Computed values

1. silver tetrabromoaluminate (space group I-4): r2SCAN+rVV10 total magnetic moment per atom 0.0 μB per atom
2. La18ThTa4PoO42 (space group Cm), no spin: r2SCANh mass density 7.07 g/cc